DFT results

Crystal & Symmetry & Case & Functional & Remark & Result \\
\hline
Zr5Sn3C & P63/mcm & Sb substituting for Sn, 1 in 12 & PET-MAD-S 1.6 (machine-learned potential) & - & substitution energy E_sub -0.47 eV \\
Hg5Se3Te2 & Imm2 & - & Stillinger-Weber (force field) & - & bulk modulus 47 GPa \\
Ni₂YbSi₂ & I4/mmm, #139 & - & SevenNet-l3i5 (machine-learned potential) & - & V/N 15.1 Å3/atom \\
delafossite CuLaO₂ & - & W_{Cu} center, sublattice concentration 1/8 & HSE06 & doubtful: it includes the strain energy of another functional's geometry & substitution energy E_sub 3.66 eV \\
Sc3GeS2 & Immm & (001) surface, 16.7 Å film & r2SCAN+SOC & doubtful: it includes the strain energy of another functional's geometry & specific surface energy 1.14 J m-2 \\
InBN₂(1 1 0) surface & I-42d, #122 & 4.8-Å-thick slab & MGGAC & - & CBM depth below vacuum 3.92 eV \\
Y₃PSb₂ & C2/m, #12 & - & HSE06 & - & calculated Eg 0.00 eV \\
TaPt2Se3Te3 & Cm & (010) surface, 3.8 Å film & SOGGA & - & DOS within ~0.2 eV of EF 0.693 states/eV per atom \\
Ga₆P₅As & P31m, #157 & - & GLLB-SC & - & orientationally averaged effective hole mass (harmonic average) 0.272 mₑ \\
Sc5RhIn4 & P4/mmm & (101) surface, 12.5 Å film & HSE06 & doubtful & magnetic moment per atom 0.04 μB/atom \\
NiCo₂Ti & P4/mmm, #123 & Co_{Ni} (q = 0) center, 32-atom supercell & GAM & doubtful & DOS within ~0.4 eV of EF 0.824 states/eV per atom; spin polarisation near the Fermi level -87.50 %; total spin moment ms of the cell 15.12 Bohr magnetons; largest on-site spin moment 1.262 Bohr magnetons \\
CuAlSeTe & Cc & Sb substituting for Te, 1 in 8 & r²SCAN & - & lattice parameter along the a axis 8.201 angstrom; unit-cell edge length b 8.242 angstrom; c lattice constant 7.020 angstrom; ⟨dNN⟩ (dopant site, 4-fold coordination) 2.568 angstrom; change in average atomic volume 0.086 % \\
rutile vanadium(IV) oxide & - & P_{O} center, sublattice concentration 1/16 & r²SCAN & - & lattice parameter along the a axis 4.850 angstrom; c lattice constant 2.862 angstrom; ⟨dNN⟩ (dopant site, 3-fold coordination) 2.337 angstrom; change in average atomic volume 13.74 % \\
WV₄(11-20) surface & R-3m, #166 & 8.5-Å-thick slab & optB86b-vdW & - & work function 4.91 eV \\
BiSrAs(0 0 1) surface & Cmcm, #63 & 6.5-Å-thick slab & MACE-MPA-0 (machine-learned potential) & - & specific surface energy 0.45 J m-2 \\
Sn₄Ru(1 1 0) surface & Ccce, #68 & 11.0-Å-thick slab & r²SCAN & - & specific surface energy 0.79 J m-2 \\